Calculated properties

| Compound | Method | Remark | Result |
|---|---|---|---|
| monoclinic CuAl(11-2) on hcp Lu(10-11) | r²SCAN+rVV10 | - | W_sep 2.98 J/m²; shortest interatomic distance across the interface 2.68 Å; Φ(CuAl) − Φ(Lu) 0.977 eV |
| corundum-structured In2O3(0001)/Ni(001) interface | r²SCAN+rVV10 | this method failed a lab check: a work of adhesion's change between two substrates | W_sep 1.77 J/m²; min(W_sep, 2γ_metal) 1.77 J/m²; wetting angle 113 degrees |
| orthorhombic BeSiN2(100) on orthorhombic AlTaO4(001), coincidence cell 3 | r²SCAN+rVV10 | - | W_sep 2.74 J/m²; shortest interatomic distance across the interface 1.66 Å; interface dipole Δ -0.266 eV |
| TaN(10-11) [P-62m] on orthorhombic W2C(101) | r²SCAN+rVV10 | - | W_sep 3.54 J/m²; shortest interatomic distance across the interface 2.05 Å; Φ(TaN) − Φ(W2C) -0.458 eV |
| C2/c Nb2O5(100) on I4/mmm RbAgO(101) | r²SCAN+rVV10 | - | W_sep 0.816 J/m²; shortest interatomic distance across the interface 1.92 Å; interface dipole Δ 2.91 eV |
| hexagonal Ta4AlC3(0001) on fcc Pt(111) | r²SCAN+rVV10 | - | W_sep 6.02 J/m²; shortest interatomic distance across the interface 2.51 Å; Φ(Ta4AlC3) − Φ(Pt) -0.919 eV |
| Pm-3m YbIn(100) on R-3m NaN3(01-12) | r²SCAN+rVV10 | this method failed a lab check: work of separation | W_sep 1.17 J/m² |
| I4/mcm CuAl2(110) on P63/mmc BN(0001) | r²SCAN+rVV10 | this method failed a lab check: work of separation | W_sep 0.392 J/m² |